{"formula": "hexagonal TaSi2", "sg": "P6_222", "case": "one added atom of gallium, in a Si site, the original Si pushed off it", "xc": "r²SCAN", "magnetic moment of Ga [μB]": 0, "relaxation volume [Å³]": 20.3, "shortest Ga-Si distance [Å]": 2.24, "shortest Ga-Ta distance [Å]": 2.52}